r2SCAN gives rock-salt tantalum(III) nitride a density ρ of 15.24 g/cc, a ΔE vs. competing phases of 397 meV/atom, a cohesive energy E_c of 7.33 eV per atom and a density of states at the Fermi energy of 0.37 per eV per atom. In the lab, it shows a density of 15.6 g/cm³ (δ, fcc). In the lab, TaN (hexagonal, P-62m) shows a cohesive energy of 7.8 eV per atom (atomization enthalpy at 298 K, thermochemical cycle).
r2SCAN predicts that TiVO3N (space group C2/m) has a density ρ of 3.79 g/cc, a ΔE vs. competing phases of 218 meV/atom and a cohesive energy E_c of 6.12 eV per atom.
r²SCAN+U predicts that Rb3Co3F14 (space group P-1) has a density ρ of 3.81 g/cc and a ΔE vs. competing phases of 6 meV/atom.
PBE predicts that NaW2O6 (space group P4/mmm) has a density ρ of 7.01 g/cc, a ΔE vs. competing phases of 0 meV/atom, a cohesive energy E_c of 6.24 eV per atom and a density of states at the Fermi energy of 0.16 per eV per atom.
r2SCAN predicts that the scandium molybdenum oxide ScMoO4 (space group I41/a) has a density ρ of 5.19 g/cc, a ΔE vs. competing phases of 66 meV/atom and a cohesive energy E_c of 6.30 eV per atom.
r²SCAN+rVV10 predicts that the cesium sodium manganese arsenide CsNaMn2As2 (space group P4mm) has a density ρ of 4.41 g/cc and a cohesive energy E_c of 3.14 eV per atom.
r²SCAN+rVV10 gives ThSnI6 (space group P-31c) a density ρ of 5.32 g/cc, a ΔE vs. competing phases of 39 meV/atom and a cohesive energy E_c of 3.35 eV per atom.
r2SCAN predicts that the barium lutetium copper selenide BaLuCuSe3 (space group Cmcm) has a density ρ of 6.73 g/cc, a ΔE vs. competing phases of -56 meV/atom and a cohesive energy E_c of 4.77 eV per atom.
r²SCAN+rVV10 predicts that the strontium iridium oxide Sr3Ir2O9 (space group R-3m) has a density ρ of 7.53 g/cc, a ΔE vs. competing phases of -4 meV/atom and a cohesive energy E_c of 5.28 eV per atom.
r²SCAN+U gives FeSc2GaO6 (space group P-6m2) a density ρ of 4.64 g/cc and a ΔE vs. competing phases of 23 meV/atom.
r2SCAN predicts that the manganese cobalt antimonide MnCoSb (space group Pnma) has a density ρ of 7.89 g/cc, a ΔE vs. competing phases of 137 meV/atom, a cohesive energy E_c of 3.55 eV per atom and a density of states at the Fermi energy of 0.16 per eV per atom.
r2SCAN predicts that Li3TeF (space group Pm-3m) has a density ρ of 3.76 g/cc, a ΔE vs. competing phases of 76 meV/atom and a cohesive energy E_c of 3.49 eV per atom.
r²SCAN+U+rVV10 gives KCrO2 (space group R-3m) a density ρ of 4.31 g/cc and a ΔE vs. competing phases of -84 meV/atom.
PBE gives Hf2Pd intermetallic (space group I4/mmm) a density ρ of 13.08 g/cc, a ΔE vs. competing phases of -66 meV/atom, a cohesive energy E_c of 6.02 eV per atom and a density of states at the Fermi energy of 0.63 per eV per atom.
r²SCAN+rVV10 predicts that potassium hafnium fluoride (space group Cmcm) has a density ρ of 4.92 g/cc, a ΔE vs. competing phases of -22 meV/atom and a cohesive energy E_c of 5.29 eV per atom. In experiments on K2HfF6 (C2/c), the density is 4.76 g/cm³.
r2SCAN predicts that cadmium selenochromite spinel has a density ρ of 5.60 g/cc, a ΔE vs. competing phases of -25 meV/atom and a cohesive energy E_c of 3.43 eV per atom. In experiments on CdCr2Se4 (Fd-3m), the density is 5.68 g/cm³ (spinel).
r²SCAN+rVV10 gives the sodium beryllium fluoride NaBe2F5 (space group P321) a density ρ of 2.72 g/cc and a cohesive energy E_c of 5.03 eV per atom.
PBE predicts that CeIrPtB (space group P3212) has a density ρ of 13.32 g/cc, a ΔE vs. competing phases of 60 meV/atom, a cohesive energy E_c of 6.65 eV per atom and a density of states at the Fermi energy of 1.35 per eV per atom.
optB86b-vdW predicts that SrHSeBr (space group C2/m) has a density ρ of 3.53 g/cc and a ΔE vs. competing phases of 91 meV/atom.
r²SCAN+U gives CoGeF8 (space group Imm2) a density ρ of 4.10 g/cc and a ΔE vs. competing phases of 45 meV/atom.
PBE predicts that ScNiBe2 (space group C2/m) has a density ρ of 4.22 g/cc, a cohesive energy E_c of 4.42 eV per atom and a density of states at the Fermi energy of 0.56 per eV per atom.
r2SCAN gives PdHg2Pb2 intermetallic (space group P4/mnc) a density ρ of 12.15 g/cc, a ΔE vs. competing phases of 98 meV/atom, a cohesive energy E_c of 2.18 eV per atom and a density of states at the Fermi energy of 0.36 per eV per atom.
r2SCAN predicts that MgZrNi intermetallic (space group P4/mbm) has a density ρ of 5.50 g/cc, a cohesive energy E_c of 4.25 eV per atom and a density of states at the Fermi energy of 0.532 per eV per atom.
r2SCAN gives L12 MgAg3 (space group Pm-3m) a density ρ of 8.27 g/cc, a ΔE vs. competing phases of 5 meV/atom, a cohesive energy E_c of 2.70 eV per atom and a density of states at the Fermi energy of 0.28 per eV per atom.
r²SCAN+rVV10 predicts that RbTaOF4 (space group C2) has a density ρ of 5.53 g/cc and a cohesive energy E_c of 5.65 eV per atom.
r²SCAN+rVV10 gives the lanthanum gold bromide LaAuBr6 (space group C2) (nonmagnetic calculation) a density ρ of 4.89 g/cc and a cohesive energy E_c of 3.23 eV per atom.
r²SCAN+U gives kagome-staircase nickel orthovanadate a density ρ of 4.85 g/cc and a ΔE vs. competing phases of -24 meV/atom. In the lab, Ni3V2O8 (Cmce) shows a density of 4.86 g/cm³ (powder, X-ray density, X-ray and neutron diffraction).
r2SCAN gives ZrFeRh2 (space group Fm-3m) a density ρ of 9.50 g/cc, a ΔE vs. competing phases of 133 meV/atom, a cohesive energy E_c of 5.81 eV per atom and a density of states at the Fermi energy of 1.01 per eV per atom.
r²SCAN+U predicts that KFeO2 (space group P6322) has a density ρ of 3.26 g/cc and a ΔE vs. competing phases of 107 meV/atom.
PBE gives Zr2FeCo3 intermetallic (space group P63/mmc) a density ρ of 8.22 g/cc, a cohesive energy E_c of 5.71 eV per atom and a density of states at the Fermi energy of 1.18 per eV per atom.
r2SCAN gives the cesium technetium hydride CsTcH8 (space group C2/m) a density ρ of 2.79 g/cc and a cohesive energy E_c of 2.69 eV per atom.
PBE gives sodium acid fluoride (space group I4/m) (nonmagnetic calculation) a density ρ of 1.42 g/cc and a cohesive energy E_c of 3.63 eV per atom. Experiment gives NaHF2 (R-3m) a density of 2.14 g/cm³.